wurtzite ZnO (P63mc), S on O's site, charge +1, spin 1/2, about C1 symmetry, nucleus: Zn with 3 O at 1.95 to 1.96 Å and 1 S at 2.26 Å, 2.26 Å from the atom with the most spin / HSE06 (remark: this charge is never the stable one; not fully relaxed; probably depends on the cell's size; sensitive to the k-mesh; the isotropic part lacks core polarization) / ⁶⁷Zn HFC tensor eigenvalue of least magnitude -8.72 MHz / intermediate-magnitude principal value of the ⁶⁷Zn hyperfine tensor -9.45 MHz / ⁶⁷Zn principal hyperfine coupling constant (largest in magnitude) -12.5 MHz